Calculated properties

## bare Mo(110) versus amorphous Si3N4 with 4.3 NH2 and 4.3 NH per nm², initial uptake of MoO2Br2 after the inhibitor (dimethylamino)trimethylsilane (100 Pa; a layer with a one-molecule gap in each cell wherever it stays), precursor at 10 Pa
transition-state theory on r2SCAN+rVV10 (no better than guessing on published processes) results
remark: this method missed its lab check on sticking probabilities; first steps on ideal surfaces, not a film's selectivity; one patch of a glass that a learned potential made; the slab has a lower form; this approach missed its lab check on selectivity; uptake on Mo(110) may be too high
log10[uptake rate on Mo(110) / uptake rate on Si3N4] at 250 °C: 0.0
log10[uptake rate on Mo(110) / uptake rate on Si3N4] at 400 °C: 0.0
log10[uptake rate on Mo(110) / uptake rate on Si3N4] at 550 °C: 0.2